DFT results

Task: estimate the HSE06 hybrid DFT result for C(Si)–Hf(Si) in beta-trisilicon tetranitride (net magnetization 1 μB (q = +1), 0 μB (q = 0), metastable geometry for q = 0) (remark: from an extrapolated curve; such barriers missed their lab check, and real ones can be far lower).
Answer: classical barrier for hole capture at charge state 0 (configuration-coordinate diagram) 0.01 eV

Task: estimate the r2SCAN meta-GGA result for Au on Ga's site in zinc-blende GaAs (space group F-43m) (net spin 3 μB at charge +1 and 2 μB at charge 0) (remark: the spin is unsure; one charge would lose its carrier to a band; from an extrapolated curve; such barriers missed their lab check, and real ones can be far lower).
Answer: ΔEb for electron capture, q = +1 (classical, from potential energy curves along the configuration coordinate) 1.95 eV, non-radiative electron-capture barrier by Marcus theory, starting from charge state +1 2.06 eV and ΔEb for h⁺ capture (Marcus), initial charge state 0 0.11 eV

Q: What does HISS give for v(Al) in theta-aluminum(III) oxide (space group C2/m, #12) (4-fold O-coordinated Al site, mean distance 1.77 Å, total magnetic moment 1 μB for q = -2 and 0 μB for q = -3) (remark: an unsure charge correction; from an extrapolated curve; such barriers missed their lab check, and real ones can be far lower)?
A: The classical barrier for hole capture at charge state -3 (configuration-coordinate diagram) is 0.39 eV.

Task: estimate the HISS result for F(O) in rutile (titanium(IV) oxide) (total spin moment of 0 μB in the +1 charge state and 1 μB in the 0 charge state) (remark: depends on the cell's size; from an extrapolated curve; such barriers missed their lab check, and real ones can be far lower).
Answer: ΔEb for electron capture, q = +1 (classical, from potential energy curves along the configuration coordinate) 0.04 eV and non-radiative electron-capture barrier by Marcus theory, starting from charge state +1 0.04 eV